Simulation summary

Calculations on the Si(CH2)–O–Si dimer capped with F (left) and OCH3 (right) at a strain of +2% with PBE yield a strain and crowding energy E_strain+crowding of 0.72 eV per dimer and an IP of 4.45 eV.
Calculations on Cl–Si–O–Si(O)–H dimers at −1.5% strain with PBE yield a strain and crowding energy E_strain+crowding of 0.96 eV per dimer.
With PBE, we obtain for the Si(NH)–Si dimer terminated by H2N (left) and H (right) at a strain of −1% a strain and crowding energy E_strain+crowding of 1.09 eV per dimer and an IP of 3.21 eV.
Calculations on a +1% strained surface of F–Si–Si(O)–H dimers with PBE yield a strain and crowding energy E_strain+crowding of 1.16 eV per dimer and an IP of 5.61 eV.